Computed values

Within LDA (VWN), Hf3S [R-3c] (constrained to the Ti3S lattice) is found to have a calculated band gap Eg of 0.0 eV.

Within HSE06, Ta2NbIn [P4/mmm] is found to have a calculated band gap Eg of 0.0 eV.